{"compound": "the reaction AlCpCl* → AlCl* + (Cp)* on D023-ZrAl3(110)", "method": "non-spin-polarized r2SCAN+rVV10//rev-vdW-DF2", "remark": "the same calculation in rev-vdW-DF2 missed its lab check; these minima needn't be the lowest", "forward barrier height from the neighboring reactant-side minimum to the saddle point [eV]": 0.324, "reverse barrier from the local minimum just after the transition state [eV]": 0.100}
{"compound": "amorphous Ga-Zn oxide (Ga:Zn = 5:1)", "system": "Ga atom (bonded to 5 O; to 4 O without the defect; 3.79 Å from the defect) at interstitial H (charge -1; as H on metal; nearest metals Ga at 1.6 Å, Ga at 2.6 Å, Ga at 2.7 Å, Ga at 2.8 Å and Zn at 2.9 Å)", "method": "LAK on r2SCAN geometries", "remark": "such values missed their lab check; a learned potential made the glass; usually not the lowest form at this charge; the sign means little, as η is near 1", "⁷¹Ga quadrupole coupling C_Q (eQV_zz/h) [MHz]": -9.4}
{"compound": "gas-phase reaction CoCp2 + C6H5OH → Co(OC6H5)Cp + CpH", "system": "second reactant: a molecular model of a phenolic hydroxyl; surface modeled: an oxidised carbon mask, or a resist", "method": "transition-state theory with Eckart tunneling on PBE0-D3(BJ)//ωB97X-D3(BJ)", "remark": "not checked against measurements; needs a change of spin, so may be far slower; another path, which needs no crossing of spins, may set the rate", "base-10 logarithm of the bimolecular rate constant in cm³/(molecule·s) at 100 °C for the quartet pathway in the high-pressure limit": -20.9, "base-10 logarithm of the bimolecular rate constant in cm³/(molecule·s) at 200 °C for the quartet pathway in the high-pressure limit": -19.6, "base-10 logarithm of the bimolecular rate constant in cm³/(molecule·s) at 300 °C for the quartet pathway in the high-pressure limit": -18.6, "base-10 logarithm of the bimolecular rate constant in cm³/(molecule·s) at 400 °C for the quartet pathway in the high-pressure limit": -18.0}
{"compound": "anatase TiO2 (I41/amd) doped with H on 0.781% of the O sites (4.6×10²⁰ cm⁻³)", "system": "periodic dopants in the neutral charge state, lattice vectors of the r2SCAN-relaxed undoped host, spin-orbit effects omitted", "method": "TASK on r2SCAN geometries", "remark": "not checked against measurements", "valence-band shift ΔEv relative to the undoped crystal, aligned at the host cores [eV]": -0.027, "Bloch spectral weight of the VB edge [%]": 98, "VBM weight on H [%]": 0.0, "CBM energy of the doped crystal relative to the pristine CBM, after alignment at the host cores [eV]": 0.026, "remaining spectral weight at the bottom of the conduction band [%]": 99, "H contribution to the conduction band minimum [%]": 0.0}
{"compound": "α-quartz SiO2", "space_group": "P3221", "system": "B dopant on a Si site paired with K at an interstitial site, lowest-energy configuration for each charge state", "method": "HSEsol", "remark": "depends on the cell's size; not checked against measurements", "V_rel (q = 0) [Å^3]": 25.5, "strain derivative of the formation energy in charge state 0 under tensile biaxial strain in the (001) plane [meV/%]": -119, "dE_f/dε for uniaxial stress ∥ [100] (ε > 0 in tension, q = 0, min. over orientations) [meV/%]": -96, "highest slope of formation energy vs. tensile strain among defect orientations, uniaxial stress along [100], charge 0 [meV/%]": 3}
{"compound": "near-interface V_In in a pseudomorphic In0.5Ga0.5As/InP(001) heterostructure", "system": "In0.5Ga0.5As side of interface 1, depth 5.1 Å, 4 As first neighbours", "method": "TASK", "remark": "one site in one model; one charge is only metastable; the defect moves or rebonds away from this site; not converged with the cell's size; the same calculation in HSE06 missed its lab check", "ε(+3/+1) − E_VBM, In0.5Ga0.5As [eV]": -0.14, "ε(+2/+1) − E_VBM, In0.5Ga0.5As [eV]": -0.40}
{"compound": "m-HfO2", "system": "Ta dopant on a Hf site paired with a Zr dopant on a Hf site, charge 0, spin 1/2, about C1 symmetry, nucleus: O with 1 Ta at 2.15 Å, 1 Zr at 2.18 Å and 2 Hf at 2.21 to 2.27 Å, 2.15 Å from the atom with the most spin", "method": "r2SCAN on HSE06 geometries", "nuclear quadrupole coupling constant of ¹⁷O [MHz]": -1.11, "net unpaired spin inside the atomic Voronoi polyhedron [electrons]": 0.045}
{"compound": "surface reaction Ta(NH3)F5* → TaF5* + NH3* on the N termination of ε-phase TaN(10-11)", "method": "rev-vdW-DF2", "remark": "this method missed its lab check", "transition-state energy relative to the adsorbed reactant [eV]": 0.87}
{"compound": "dissociation of adsorbed SiBrI3 into adsorbed SiI3 and adsorbed Br on the Si-terminated (021) surface of ZrSi2 (c < a < b setting)", "method": "harmonic transition-state theory on RPBE//rev-vdW-DF2", "remark": "the surface itself rearranges; only an estimate, as no saddle converged", "lg(k_rev/s⁻¹) at 300 °C, site-normalised, unit coverages": -5.3, "log10 of the reactive sticking probability at 300 °C": -14.6}
{"compound": "alpha-Ge", "system": "substitutional Bi dopant paired with a substitutional P dopant, at the measured lattice, charge +1, spin 1/2, about Cs symmetry, nucleus: Ge with 3 Ge at 2.42 to 2.44 Å and 1 Bi at 2.70 Å, 4.52 Å from the atom with the most spin, mean of 2 alike", "method": "DD-PBE0 on HSE06 geometries", "remark": "this charge is never the stable one; the isotropic part lacks core polarization", "⁷³Ge isotropic HF parameter a [MHz]": -15.8, "⁷³Ge anisotropic hf coupling A_aniso (A∥ = A_iso + 2A_aniso) [MHz]": -3.83}
{"compound": "monoclinic ZrO2", "space_group": "P21/c", "system": "Ru on Zr's site, charge +2, spin 1, about C1 symmetry, nucleus: Zr with 7 O at 2.04 to 2.27 Å, 3.45 Å from the atom with the most spin", "method": "DD-PBE0 on HSE06 geometries", "remark": "the ground state is unsure", "net unpaired spin inside the atomic Voronoi polyhedron [electrons]": 0.002}
{"compound": "CH3CHOH on Ru(0001) with 1.9 preadsorbed MeCp ligands per nm²", "system": "1.59 nm² surface supercell", "method": "rev-vdW-DF2", "O-H bond length of the adsorbed species [Å]": 0.99}
{"compound": "fluorine-doped silicate glass (SiOF) with 7 at% F (Si36F8O68 supercell)", "system": "reaction Si-O + HBr → Si-Br + H-O of one molecule with one Si-O bond, one 1.62 Å bond taken as typical, in a 150° Si–O–Si linkage with 4 O on the attacked Si and 2 Si on the leaving-group O, reactant state with the molecule nearby", "method": "r2SCAN+rVV10", "remark": "the glass is a bond-switching model", "distance of the departing oxygen atom from the attacked silicon atom [Å]": 1.62, "Si–Br distance (attacked atom to the molecule's Br) [Å]": 3.78, "separation of the migrating hydrogen from the molecule-derived bromine [Å]": 1.43, "distance between the leaving-group oxygen and the transferring hydrogen [Å]": 4.17}
{"compound": "amorphous Ga-Zn oxide (Ga:Zn = 2:1)", "system": "O atom (bonded to 2 Ga and 1 Zn; 2.92 Å from the defect) at an O vacancy with one H 3.5 Å away (charge -1; as H on metal; the missing O was bonded to 2 Ga and 1 Zn; the metals nearest to the vacant site are Ga at 1.3 Å, Ga at 1.8 Å, Zn at 2.1 Å, Ga at 3.2 Å and Ga at 3.5 Å)", "method": "r2SCAN", "remark": "such values missed their lab check; a learned potential made the glass; metals trap two of the electrons", "C_Q (e²qQ/h) of ¹⁷O [MHz]": 5.07, "ηQ": 0.48}
{"compound": "Al(C2H5)2F adsorbed on the Al-terminated Ni2Al3(10-11) surface", "method": "detailed balance with unit sticking on optB88-vdW//rev-vdW-DF2", "remark": "the same calculation in rev-vdW-DF2 missed its lab check on binding energies", "log10 k_des (s⁻¹) at 200 °C": -3.1, "log10 k_des (s⁻¹) at 300 °C": 0.5, "log10 k_des (s⁻¹) at 400 °C": 3.0}
{"compound": "AlSc", "space_group": "Pm-3m", "system": "vacancy-assisted Ca migration, begun from Ca on an Al site and an Al vacancy, lowest pair configuration with Ca relocated to an Sc site", "method": "optB86b-vdW on r2SCAN geometries", "remark": "not checked against measurements; the host rearranges differently round the pair and the lone vacancy", "Eb(solute–vacancy), with Eb > 0 for attraction [eV]": 0.33}